Q: What does DFT-r2SCAN give for VMoFe2 [P4/mmm, tetragonal]?
A: The G is 84.7 GPa, the Young modulus is 217 GPa, the Poisson coefficient is 0.28, the D_calc is 8.12 g/cm^3, the K is 167 GPa and the AU is 0.11.

Task: estimate the DFT-r2SCAN result for LiYbSb [Pnma, orthorhombic].
Answer: plasma frequency ωp 0.89 eV, rms electron group velocity at EF 1.92 ×10⁵ m/s, bulk resistivity × electron mean free path 145 ×10⁻¹⁶ Ω m², lowest Drude plasma frequency 0.72 eV, largest intraband plasma frequency 1.04 eV and product of resistivity and electron mean free path along the most favourable axis 119 ×10⁻¹⁶ Ω m²

Task: estimate the DFT-HSE06 result for diopside-type CaMgGe2O6.
Answer: calculated min. direct gap 4.68 eV and calculated energy gap including spin-orbit interaction 4.56 eV

Q: What does r²SCAN+rVV10 give for Ba4LaS5 [I4/m, tetragonal]?
A: The resistivity–mean free path product along the worst axis is 47.1 ×10⁻¹⁶ Ω m².

Task: estimate the r²SCAN+rVV10 result for PuHCl6 [C2/c, monoclinic].
Answer: occupied Cl 3p band centre relative to the VBM -1.57 eV

Q: What does DFT-r2SCAN give for IrIn2Ga [I4_1/amd, tetragonal]?
A: The electron eff. mass (ab plane) is 0.68 mₑ and the effective mass of electrons along the crystallographic c axis is 1.8 mₑ.

Q: What does DFT-r2SCAN give for SrAu5Al [I-4m2, tetragonal]?
A: The volume is 19.6 Å3/atom.

Task: estimate the DFT-r2SCAN result for Sc3MgGa2 [P4/mmm, tetragonal].
Answer: R(450 nm) 52 %, R(550 nm) 59 %, R(633 nm) 62 % and R(650 nm) 62 %

Q: What does DFT-r2SCAN give for Ba2Pd3PtSn4 [P-4m2, tetragonal]?
A: The resistivity–mean free path product along the worst axis is 45.1 ×10⁻¹⁶ Ω m².

Task: estimate the DFT-r2SCAN result for LiNdGeO4 [Pbcn, orthorhombic].
Answer: B0 137 GPa

Q: What does r²SCAN+rVV10 give for K2HgNpS4 [P2/m]?
A: The volume is 25.6 Å3/atom.

Q: What does DFT-r2SCAN give for Sc5Ti5Sn6 [Amm2, orthorhombic]?
A: The enthalpy of formation is -0.60 eV per atom.

Q: What does DFT-r2SCAN give for V2MnCoIr2Ga2 [P-4m2, tetragonal]?
A: The net magnetic moment μ is 0.01 μB/atom.

Q: What does DFT-r2SCAN give for Sc4CN [P2/m, monoclinic]?
A: The plasma frequency ωp is 2.61 eV, the rms electron group velocity at EF is 2.61 ×10⁵ m/s, the bulk resistivity × electron mean free path is 19.7 ×10⁻¹⁶ Ω m², the lowest Drude plasma frequency is 2.49 eV, the largest intraband plasma frequency is 2.82 eV and the product of resistivity and electron mean free path along the most favourable axis is 17.3 ×10⁻¹⁶ Ω m².

Task: estimate the r²SCAN+rVV10 result for caesium hydride (CsH) [Pm-3m, cubic].
Answer: B0 16 GPa
Measurements on it find a bulk modulus of 14.2 GPa (8-coordinate, high-pressure phase).

Task: estimate the DFT-r2SCAN result for MgRh3(SO4)6 [R3, rhombohedral].
Answer: average Bader charge of Mg 1.80 e, average Bader charge of Rh 1.66 e, average Bader charge of S 4.09 e and average Bader charge of O -1.31 e